Simulation summary

formula & space group & system & functional & remark & result \\
\hline
PaS2I & Pmmn, no. 59 & evaluated at temperature T = 300 K & r²SCAN+rVV10 & - & 50% thermal conductivity accumulation frequency at 100 nm grain size 53 1/cm; 90% thermal conductivity accumulation frequency at 100 nm grain size 212 1/cm \\
Sr3Lu4O9 & R3, no. 146 & - & r2SCAN & without LO-TO splitting & highest optical phonon frequency at Γ 674 1/cm \\